DFT results

formula, symmetry, system, theory, remark, result
SrSi₂, "P4₁32, #213", "(001) face, 6.6 Å thick", DFT (PBE), -, surface energy σ 0.82 J/m²
TiMo3C2N2, P3m1, -, DFT (r2SCAN), doubtful: it includes the strain energy of another functional's geometry, mixing energy relative to TiMo₃N₄ and TiMo₃C₄ in the P-6m2 structure -52.01 meV atom⁻¹
AgCuZn₂, "P4/mmm, #123", "(110) face, 4.3 Å thick", WC, -, workfunction 4.41 eV
BiSb3Se3Te3, Cm, "neutral Sb-on-Se antisite (next to 3 Sb), 30-atom cell", PBE+D3(BJ), doubtful, total spin moment per cell 0.003 Bohr magnetons; highest spin moment of any atom 0.000 Bohr magnetons